Relaxed structures from a DFT study of these cases:
- B on Si's site with added H near the interface of pseudomorphic Si0.75Ge0.25 on Si(001)
- B on Si's site near the interface of pseudomorphic Si0.75Ge0.25 on Si(001)

They can include metastable forms and reference structures, such as a clean host or a free molecule. Learned potentials proposed many of the starting structures, and made any amorphous part.

A periodic cell (BGe30HSi209, charge -2), relaxed in r2SCAN:
241
Lattice="12.174 0 0 0 12.174 0 0 0 32.9198" pbc="T T T"
Si 7.915 0.6 0.701
Si 11.564 1.855 0.706
Si 3.039 3.033 0.722
Si 6.681 4.288 0.702
Ge 10.345 5.477 0.728
Si 1.83 6.687 0.722
Si 5.471 7.927 0.719
Ge 9.122 9.137 0.729
Ge 0.628 10.311 0.704
Si 4.268 11.566 0.728
Ge 0.012 0.028 2.105
Si 3.657 1.216 2.097
Ge 7.31 2.445 2.098
Si 10.97 3.635 2.122
Si 2.411 4.852 2.075
Si 6.107 6.11 2.071
Si 9.752 7.311 2.137
Si 1.233 8.483 2.126
Si 4.859 9.741 2.104
Si 8.475 10.981 2.107
Si 1.859 0.614 3.489
Si 5.469 1.797 3.479
Si 9.163 3.033 3.495
Si 0.609 4.277 3.476
Ge 4.251 5.499 3.457
Si 7.912 6.712 3.457
Si 11.584 7.896 3.496
Si 3.043 9.14 3.488
Si 6.673 10.354 3.483
Ge 10.309 11.568 3.521
Si 7.297 8.517 4.815
Si 2.468 10.982 4.849
Si 6.088 0.005 4.864
Si 9.718 1.247 4.916
Ge 1.208 2.44 4.895
Ge 4.87 3.625 4.896
Ge 8.531 4.879 4.877
Si 0.015 6.078 4.876
Si 3.618 7.322 4.863
Si 10.98 9.71 4.856
Ge 5.483 7.887 6.235
Ge 9.139 9.081 6.228
Si 4.262 11.623 6.233
Si 7.888 0.642 6.252
Si 11.527 1.836 6.299
Si 3.031 3.058 6.31
Si 6.702 4.256 6.287
Si 10.39 5.466 6.267
Si 1.831 6.685 6.251
Ge 0.631 10.361 6.255
Si 7.299 2.443 7.65
Si 9.734 7.244 7.636
Si 1.24 8.499 7.626
Ge 4.865 9.786 7.629
Ge 8.532 10.973 7.645
Si 0 0.033 7.659
Si 3.667 1.242 7.654
Si 10.943 3.661 7.678
Si 2.448 4.886 7.657
Si 6.069 6.047 7.655
Si 1.836 0.629 9.007
Si 5.482 1.88 9.034
Si 9.098 3.058 9.047
Si 0.618 4.274 9.017
Si 4.254 5.48 9.048
Si 7.913 6.642 8.977
Ge 11.568 7.917 9.019
Si 6.701 10.334 9.024
Si 10.379 11.579 9.041
Ge 3.043 9.084 9.075
Ge 6.117 0.02 10.393
Si 9.725 1.219 10.382
Si 1.259 2.456 10.374
Si 4.903 3.692 10.44
Si 8.429 4.864 10.424
Si 0.049 6.083 10.407
Ge 7.308 8.471 10.379
Si 10.958 9.766 10.426
Si 2.388 10.975 10.373
Ge 3.856 7.303 10.57
Ge 10.323 5.522 11.731
Si 7.941 0.655 11.804
Ge 11.59 1.804 11.754
Si 3.055 3.068 11.767
Si 1.863 6.681 11.772
Si 9.132 9.155 11.767
Si 0.619 10.338 11.771
Ge 4.216 11.559 11.772
Si 6.614 4.45 11.922
Si 5.86 7.768 12.179
H 7.112 8.358 13.021
Si 3.623 1.241 13.144
Si 7.31 2.516 13.11
Si 9.619 7.314 13.142
Si 1.215 8.5 13.118
Si 8.501 10.966 13.144
Ge 10.966 3.675 13.178
Si 2.512 4.896 13.158
B 6.093 5.987 13.196
Ge 4.838 9.688 13.197
Si 0.006 12.13 13.16
Si 4.465 5.528 14.366
Si 7.693 6.636 14.353
Si 1.83 0.575 14.509
Ge 5.489 1.842 14.524
Si 9.091 3.085 14.536
Si 0.683 4.276 14.503
Ge 11.507 7.921 14.483
Si 6.699 10.352 14.546
Si 10.336 11.548 14.502
Si 2.982 9.102 14.556
Si 8.478 4.933 15.848
Si 3.695 7.258 15.834
Si 7.29 8.468 15.83
Ge 9.714 1.221 15.89
Ge 1.232 2.426 15.901
Si 4.878 3.731 15.864
Ge 0.014 6.072 15.913
Si 10.931 9.756 15.902
Si 2.417 10.942 15.898
Si 6.088 12.156 15.913
Si 6.703 4.27 17.247
Si 5.479 7.92 17.234
Si 9.098 9.101 17.227
Si 7.877 0.6 17.293
Si 11.554 1.83 17.291
Si 3.093 3.073 17.258
Si 10.3 5.464 17.251
Si 1.889 6.693 17.252
Si 0.59 10.356 17.261
Si 4.249 11.56 17.255
Si 12.164 -0.001 18.636
Si 3.66 1.226 18.612
Si 7.294 2.447 18.628
Si 10.936 3.661 18.63
Si 2.443 4.871 18.633
Si 6.084 6.094 18.609
Si 9.736 7.301 18.613
Si 1.233 8.52 18.604
Si 4.864 9.733 18.614
Si 8.506 10.93 18.614
Si 1.828 0.618 19.979
Si 5.476 1.826 19.992
Si 9.12 3.042 19.995
Si 0.602 4.266 19.98
Si 4.269 5.482 19.989
Si 7.908 6.699 19.98
Si 11.572 7.908 19.966
Si 3.042 9.135 19.984
Si 6.685 10.341 19.986
Si 10.332 11.553 19.982
Si 9.729 1.209 21.348
Si 1.211 2.439 21.345
Si 8.516 4.874 21.35
Si -0.001 6.09 21.346
Si 3.65 7.308 21.349
Si 10.958 9.731 21.34
Si 2.436 10.964 21.345
Si 6.085 12.171 21.35
Si 4.867 3.654 21.353
Si 7.3 8.519 21.351
Si 7.908 0.604 22.716
Si 11.559 1.823 22.707
Si 3.037 3.047 22.711
Si 6.694 4.261 22.716
Si 10.346 5.48 22.709
Si 1.824 6.699 22.711
Si 5.475 7.913 22.715
Si 9.131 9.127 22.709
Si 0.607 10.351 22.706
Si 4.259 11.567 22.713
Si 12.171 0 24.074
Si 3.648 1.22 24.075
Si 7.302 2.433 24.078
Si 10.953 3.652 24.073
Si 2.43 4.872 24.076
Si 6.084 6.087 24.079
Si 9.738 7.304 24.076
Si 1.215 8.525 24.074
Si 4.868 9.741 24.077
Si 8.523 10.953 24.077
Si 1.823 0.611 25.438
Si 5.475 1.826 25.439
Si 9.129 3.042 25.44
Si 0.604 4.262 25.439
Si 4.257 5.478 25.44
Si 7.912 6.694 25.441
Si 11.563 7.915 25.44
Si 3.041 9.133 25.438
Si 6.695 10.346 25.44
Si 10.347 11.567 25.442
Si 6.084 0 26.803
Si 9.739 1.219 26.807
Si 1.216 2.438 26.804
Si 4.867 3.652 26.803
Si 8.518 4.866 26.805
Si 12.171 6.088 26.804
Si 3.649 7.306 26.801
Si 7.305 8.521 26.804
Si 10.956 9.741 26.806
Si 2.433 10.96 26.802
Si 7.909 0.609 28.167
Si 11.566 1.83 28.171
Si 3.043 3.046 28.168
Si 6.691 4.258 28.169
Si 10.344 5.476 28.168
Si 1.825 6.699 28.166
Si 5.477 7.911 28.162
Si 9.129 9.133 28.169
Si 0.61 10.35 28.166
Si 4.258 11.567 28.169
Si 0.004 0.002 29.531
Si 3.652 1.221 29.535
Si 7.299 2.432 29.535
Si 10.956 3.655 29.54
Si 2.436 4.874 29.53
Si 6.078 6.085 29.53
Si 9.733 7.302 29.528
Si 1.22 8.525 29.531
Si 4.872 9.736 29.525
Si 8.52 10.961 29.534
Si 1.828 0.61 30.899
Si 5.474 1.827 30.906
Si 9.124 3.041 30.898
Si 0.615 4.266 30.898
Si 4.256 5.481 30.904
Si 7.902 6.698 30.89
Si 11.563 7.909 30.884
Si 3.053 9.127 30.894
Si 6.69 10.35 30.895
Si 10.351 11.574 30.892
Si 8.496 4.868 32.248
Si 10.953 9.736 32.231
Si 2.472 10.961 32.25
Si 9.742 1.22 32.269
Si 1.22 2.438 32.264
Si 4.858 3.654 32.272
Si 0.019 6.099 32.255
Si 3.65 7.306 32.275
Si 7.277 8.517 32.252
Si 6.086 12.172 32.269

A periodic cell (BGe30HSi209, charge -2), relaxed in r2SCAN:
241
Lattice="12.174 0 0 0 12.174 0 0 0 32.9198" pbc="T T T"
Si 7.918 0.6 0.701
Si 11.564 1.857 0.705
Si 3.039 3.035 0.724
Si 6.682 4.289 0.702
Ge 10.345 5.477 0.73
Si 1.831 6.689 0.723
Si 5.471 7.927 0.718
Ge 9.123 9.137 0.728
Ge 0.629 10.312 0.706
Si 4.27 11.568 0.728
Ge 0.012 0.03 2.104
Si 3.66 1.219 2.098
Ge 7.314 2.445 2.097
Si 10.971 3.635 2.124
Si 2.411 4.855 2.077
Si 6.109 6.111 2.072
Si 9.753 7.312 2.138
Si 1.234 8.485 2.128
Si 4.86 9.741 2.103
Si 8.477 10.981 2.108
Si 1.861 0.618 3.487
Si 5.475 1.799 3.478
Si 9.164 3.032 3.499
Si 0.607 4.281 3.478
Ge 4.252 5.5 3.458
Si 7.914 6.712 3.458
Si 11.583 7.898 3.498
Si 3.045 9.143 3.489
Si 6.673 10.353 3.481
Ge 10.312 11.569 3.523
Si 7.3 8.519 4.816
Si 2.467 10.985 4.848
Si 6.091 0.005 4.86
Si 9.719 1.245 4.92
Ge 1.21 2.443 4.894
Ge 4.881 3.628 4.894
Ge 8.536 4.881 4.879
Si 0.009 6.081 4.881
Si 3.62 7.324 4.865
Si 10.981 9.711 4.86
Si 1.83 6.687 6.25
Ge 5.487 7.886 6.237
Ge 9.139 9.084 6.232
Si 4.261 11.63 6.227
Si 7.886 0.635 6.254
Si 11.53 1.841 6.298
Si 3.042 3.052 6.3
Si 6.71 4.258 6.293
Si 10.386 5.47 6.279
Ge 0.632 10.364 6.258
Si 7.308 2.439 7.647
Si 2.45 4.879 7.639
Si 9.721 7.251 7.647
Si 1.228 8.494 7.629
Ge 4.876 9.798 7.617
Si 0.004 0.038 7.658
Si 3.672 1.244 7.658
Si 10.94 3.658 7.68
Si 6.096 6.059 7.665
Ge 8.526 10.969 7.652
Si 1.842 0.626 9.011
Si 5.488 1.894 9.034
Si 0.631 4.26 9.001
Si 4.269 5.452 9.027
Si 7.916 6.667 9.025
Ge 11.559 7.913 9.031
Si 6.687 10.341 9.039
Si 10.379 11.59 9.036
Si 9.09 3.069 9.05
Ge 3.039 9.121 9.053
Ge 6.119 0.037 10.39
Si 9.727 1.229 10.38
Si 1.265 2.452 10.375
Si 0.074 6.063 10.387
Ge 7.271 8.494 10.445
Si 10.962 9.785 10.421
Si 2.391 10.979 10.394
Si 4.919 3.697 10.459
Si 8.453 4.881 10.452
Ge 3.731 7.264 10.49
Ge 10.399 5.444 11.717
Si 7.937 0.684 11.803
Ge 11.6 1.78 11.755
Si 3.062 3.056 11.768
Si 1.834 6.667 11.806
Si 9.124 9.238 11.754
Si 0.623 10.317 11.784
Ge 4.244 11.54 11.782
Si 6.626 4.489 11.939
H 8.203 6.782 11.878
Si 5.583 7.662 11.975
Si 9.366 7.22 12.908
Si 3.631 1.226 13.148
Si 7.302 2.54 13.114
Ge 11.004 3.638 13.196
Si 2.503 4.871 13.171
B 6.046 6.055 13.195
Si 1.184 8.486 13.152
Ge 4.889 9.633 13.174
Si 8.519 11.016 13.159
Si 0.015 12.115 13.163
Si 4.437 5.537 14.379
Si 7.645 6.613 14.398
Ge 11.371 7.885 14.396
Si 1.835 0.57 14.512
Ge 5.491 1.841 14.527
Si 9.096 3.089 14.531
Si 0.685 4.271 14.534
Si 2.999 9.087 14.539
Si 6.721 10.345 14.545
Si 10.354 11.552 14.524
Si 3.679 7.257 15.848
Si 7.297 8.466 15.847
Ge 9.72 1.23 15.895
Ge 1.239 2.418 15.913
Si 4.876 3.731 15.864
Si 8.47 4.926 15.856
Ge 12.172 6.108 15.884
Si 10.945 9.727 15.88
Si 2.426 10.929 15.887
Si 6.084 12.148 15.908
Si 10.306 5.475 17.24
Si 5.471 7.924 17.234
Si 9.115 9.105 17.225
Si 0.588 10.349 17.245
Si 7.881 0.591 17.287
Si 11.557 1.831 17.3
Si 3.095 3.073 17.264
Si 6.697 4.263 17.253
Si 1.867 6.691 17.252
Si 4.248 11.554 17.255
Si 3.664 1.224 18.613
Si 7.29 2.437 18.627
Si 10.932 3.667 18.624
Si 2.439 4.875 18.632
Si 6.083 6.096 18.608
Si 9.735 7.302 18.611
Si 1.228 8.521 18.603
Si 4.86 9.732 18.62
Si 8.51 10.925 18.613
Si 12.171 12.166 18.631
Si 1.829 0.618 19.978
Si 5.476 1.822 19.996
Si 9.119 3.039 19.99
Si 0.599 4.269 19.979
Si 4.266 5.483 19.988
Si 7.907 6.699 19.979
Si 11.57 7.909 19.967
Si 3.036 9.135 19.985
Si 6.687 10.339 19.986
Si 10.336 11.551 19.979
Si 9.732 1.208 21.345
Si 1.211 2.441 21.342
Si 8.514 4.872 21.347
Si 12.172 6.092 21.346
Si 3.648 7.308 21.349
Si 10.957 9.731 21.341
Si 2.434 10.965 21.346
Si 4.867 3.655 21.352
Si 7.299 8.518 21.351
Si 6.086 12.168 21.352
Si 7.911 0.603 22.715
Si 11.56 1.824 22.705
Si 3.036 3.049 22.709
Si 6.693 4.26 22.716
Si 10.344 5.479 22.707
Si 1.823 6.699 22.712
Si 5.474 7.913 22.715
Si 9.13 9.127 22.71
Si 0.605 10.351 22.707
Si 4.258 11.566 22.714
Si 12.17 0.002 24.074
Si 3.647 1.221 24.073
Si 7.303 2.432 24.077
Si 10.953 3.652 24.071
Si 2.43 4.873 24.077
Si 6.083 6.087 24.078
Si 9.737 7.303 24.076
Si 1.215 8.526 24.074
Si 4.867 9.74 24.078
Si 8.522 10.953 24.078
Si 1.822 0.612 25.438
Si 5.475 1.826 25.438
Si 9.129 3.042 25.439
Si 0.604 4.263 25.438
Si 4.257 5.479 25.44
Si 7.911 6.694 25.44
Si 11.563 7.915 25.439
Si 3.04 9.133 25.439
Si 6.694 10.347 25.441
Si 10.346 11.567 25.442
Si 6.083 0 26.803
Si 9.738 1.22 26.808
Si 1.215 2.438 26.804
Si 4.867 3.652 26.802
Si 8.518 4.867 26.804
Si 12.17 6.089 26.805
Si 3.649 7.306 26.801
Si 7.305 8.521 26.804
Si 10.956 9.741 26.805
Si 2.433 10.961 26.802
Si 7.908 0.61 28.168
Si 11.566 1.831 28.172
Si 3.043 3.046 28.168
Si 6.691 4.258 28.169
Si 10.344 5.476 28.168
Si 1.825 6.699 28.166
Si 5.477 7.911 28.163
Si 9.129 9.133 28.169
Si 0.61 10.35 28.166
Si 4.258 11.568 28.169
Si 0.005 0.003 29.531
Si 3.652 1.222 29.536
Si 7.298 2.433 29.536
Si 10.956 3.655 29.54
Si 2.436 4.874 29.53
Si 6.079 6.085 29.53
Si 9.733 7.303 29.528
Si 1.22 8.526 29.531
Si 4.872 9.737 29.525
Si 8.52 10.961 29.534
Si 1.828 0.611 30.9
Si 5.474 1.828 30.908
Si 9.124 3.042 30.898
Si 0.616 4.267 30.898
Si 4.256 5.481 30.904
Si 7.903 6.698 30.89
Si 11.563 7.91 30.885
Si 3.053 9.127 30.895
Si 6.691 10.351 30.894
Si 10.352 11.574 30.892
Si 8.497 4.869 32.248
Si 10.954 9.737 32.232
Si 9.743 1.22 32.268
Si 1.22 2.44 32.265
Si 4.858 3.655 32.273
Si 0.02 6.1 32.257
Si 3.651 7.306 32.275
Si 7.277 8.518 32.252
Si 2.473 10.962 32.251
Si 6.088 12.172 32.27

A periodic cell (BGe30HSi209, charge -1, net moment 1 μB), relaxed in r2SCAN:
241
Lattice="12.174 0 0 0 12.174 0 0 0 32.9198" pbc="T T T"
Si 7.918 0.597 0.694
Si 11.565 1.854 0.699
Si 3.04 3.031 0.716
Si 6.682 4.285 0.694
Ge 10.344 5.473 0.721
Si 1.829 6.683 0.712
Si 5.471 7.924 0.709
Ge 9.123 9.134 0.717
Ge 0.631 10.309 0.695
Si 4.273 11.564 0.717
Ge 0.017 0.024 2.093
Si 3.664 1.212 2.084
Ge 7.312 2.441 2.09
Si 10.969 3.63 2.114
Si 2.408 4.849 2.066
Si 6.107 6.107 2.06
Si 9.752 7.309 2.126
Si 1.23 8.477 2.111
Si 4.859 9.736 2.091
Si 8.478 10.976 2.095
Ge 4.251 5.494 3.443
Si 7.913 6.707 3.444
Si 1.872 0.604 3.471
Si 5.473 1.793 3.469
Si 9.164 3.022 3.488
Si 0.605 4.274 3.466
Si 11.583 7.892 3.484
Si 3.042 9.129 3.469
Si 6.674 10.348 3.467
Ge 10.315 11.561 3.507
Si 3.615 7.314 4.848
Si 7.299 8.512 4.799
Si 10.982 9.704 4.846
Si 2.469 10.964 4.83
Si 6.091 12.169 4.846
Si 9.723 1.232 4.905
Ge 1.219 2.43 4.869
Ge 4.871 3.623 4.882
Ge 8.535 4.874 4.861
Si 0.007 6.076 4.866
Si 7.889 0.62 6.237
Si 1.827 6.68 6.234
Ge 5.483 7.879 6.214
Ge 9.138 9.077 6.212
Ge 0.635 10.355 6.243
Si 4.264 11.598 6.204
Si 11.547 1.815 6.268
Si 3.033 3.048 6.292
Si 6.709 4.248 6.268
Si 10.383 5.463 6.261
Si 3.651 1.21 7.612
Si 7.306 2.429 7.62
Si 10.976 3.64 7.629
Si 2.433 4.878 7.636
Si 6.084 6.047 7.634
Si 9.723 7.248 7.63
Si 1.23 8.488 7.611
Ge 4.883 9.775 7.615
Ge 8.529 10.954 7.644
Si 0.005 0.022 7.65
Si 1.838 0.624 9
Si 5.479 1.823 8.968
Si 9.145 3.01 8.979
Si 0.615 4.266 9.01
Si 4.263 5.459 9.003
Si 7.899 6.661 8.987
Ge 11.56 7.913 9.01
Ge 3.034 9.117 9.041
Si 6.703 10.312 9.04
Si 10.38 11.567 9.03
Si 4.837 3.614 10.345
Si 8.538 4.841 10.314
Ge 6.115 0.009 10.381
Si 9.74 1.207 10.371
Si 1.261 2.454 10.367
Si 0.024 6.076 10.395
Si 10.952 9.757 10.419
Si 2.382 10.978 10.383
Ge 3.71 7.256 10.482
Ge 7.272 8.459 10.451
Si 6.764 4.05 11.585
Ge 11.595 1.803 11.749
Si 7.957 0.607 11.781
Si 3.046 3.066 11.777
Ge 10.319 5.521 11.753
Si 1.809 6.672 11.798
Si 9.134 9.149 11.779
Si 0.606 10.341 11.775
Ge 4.223 11.567 11.773
Si 5.532 7.754 11.973
H 6.341 5.283 12.607
Si 3.618 1.242 13.149
Si 7.346 2.416 13.145
Si 1.214 8.519 13.133
Ge 10.983 3.674 13.178
Si 2.518 4.905 13.168
Si 9.615 7.324 13.16
Ge 4.873 9.699 13.192
Si 8.524 10.958 13.157
Si 0.01 12.139 13.163
B 6 6.329 13.367
Si 4.407 5.602 14.447
Si 7.712 6.712 14.446
Si 1.826 0.59 14.517
Ge 5.469 1.862 14.532
Si 9.106 3.107 14.538
Si 0.687 4.286 14.515
Ge 11.506 7.941 14.502
Si 10.346 11.566 14.515
Si 2.999 9.119 14.559
Si 6.714 10.377 14.558
Si 6.08 0.005 15.92
Ge 9.714 1.24 15.902
Ge 1.231 2.438 15.911
Si 4.881 3.76 15.872
Si 8.462 4.943 15.856
Ge 0.011 6.085 15.921
Si 3.657 7.308 15.898
Si 7.298 8.532 15.891
Si 10.935 9.778 15.918
Si 2.422 10.959 15.901
Si 7.877 0.615 17.299
Si 11.554 1.848 17.303
Si 3.09 3.094 17.262
Si 6.694 4.29 17.265
Si 10.293 5.488 17.254
Si 1.858 6.718 17.294
Si 5.472 7.946 17.262
Si 9.116 9.139 17.266
Si 0.597 10.371 17.27
Si 4.247 11.575 17.265
Si 12.166 0.015 18.643
Si 3.661 1.247 18.618
Si 7.292 2.461 18.636
Si 10.927 3.678 18.633
Si 2.438 4.886 18.646
Si 6.081 6.115 18.628
Si 9.733 7.318 18.629
Si 1.218 8.545 18.634
Si 4.861 9.758 18.637
Si 8.508 10.96 18.64
Si 1.829 0.636 19.984
Si 5.475 1.843 20
Si 9.117 3.056 20.003
Si 0.595 4.281 19.987
Si 4.264 5.498 20.001
Si 7.906 6.714 19.995
Si 11.562 7.926 19.988
Si 3.038 9.153 20
Si 6.685 10.36 20.004
Si 10.338 11.574 19.997
Si 6.084 0.015 21.361
Si 9.731 1.227 21.36
Si 1.207 2.454 21.351
Si 4.865 3.668 21.361
Si 8.513 4.886 21.359
Si 12.17 6.103 21.356
Si 3.647 7.323 21.36
Si 7.298 8.534 21.363
Si 10.951 9.748 21.356
Si 2.433 10.982 21.355
Si 7.909 0.618 22.724
Si 11.56 1.837 22.718
Si 3.034 3.06 22.716
Si 6.692 4.272 22.723
Si 10.344 5.491 22.717
Si 1.822 6.71 22.72
Si 5.473 7.925 22.724
Si 9.127 9.141 22.722
Si 0.605 10.364 22.715
Si 4.257 11.581 22.721
Si 12.169 0.012 24.081
Si 3.645 1.233 24.08
Si 7.301 2.445 24.084
Si 10.953 3.663 24.08
Si 2.429 4.882 24.081
Si 6.082 6.098 24.085
Si 9.736 7.314 24.082
Si 1.213 8.537 24.079
Si 4.866 9.753 24.082
Si 8.519 10.966 24.086
Si 1.822 0.62 25.442
Si 5.473 1.835 25.442
Si 9.128 3.051 25.444
Si 0.605 4.271 25.443
Si 4.256 5.487 25.444
Si 7.911 6.703 25.445
Si 11.563 7.923 25.442
Si 3.04 9.142 25.442
Si 6.692 10.356 25.446
Si 10.346 11.575 25.446
Si 6.082 0.008 26.806
Si 9.737 1.226 26.81
Si 1.215 2.446 26.807
Si 4.866 3.659 26.805
Si 8.517 4.874 26.807
Si 12.17 6.096 26.807
Si 3.648 7.314 26.802
Si 7.303 8.528 26.805
Si 10.955 9.748 26.807
Si 2.432 10.968 26.804
Si 7.908 0.615 28.167
Si 11.565 1.835 28.171
Si 3.044 3.05 28.168
Si 6.691 4.263 28.169
Si 10.344 5.481 28.168
Si 1.825 6.704 28.166
Si 5.477 7.915 28.162
Si 9.129 9.138 28.168
Si 0.609 10.355 28.167
Si 4.257 11.573 28.169
Si 0.004 0.006 29.528
Si 3.651 1.225 29.534
Si 7.298 2.436 29.534
Si 10.955 3.658 29.537
Si 2.436 4.878 29.527
Si 6.078 6.088 29.528
Si 9.733 7.306 29.525
Si 1.22 8.529 29.529
Si 4.871 9.74 29.522
Si 8.52 10.964 29.531
Si 1.828 0.612 30.895
Si 5.475 1.829 30.904
Si 9.125 3.042 30.895
Si 0.616 4.266 30.892
Si 4.256 5.482 30.899
Si 7.903 6.698 30.885
Si 11.563 7.91 30.88
Si 3.053 9.128 30.89
Si 6.692 10.352 30.888
Si 10.351 11.576 30.887
Si 8.495 4.868 32.242
Si 0.018 6.097 32.249
Si 7.276 8.517 32.244
Si 10.954 9.737 32.224
Si 2.474 10.962 32.243
Si 9.744 1.22 32.263
Si 1.22 2.439 32.259
Si 4.857 3.654 32.267
Si 3.65 7.305 32.269
Si 6.089 12.171 32.261
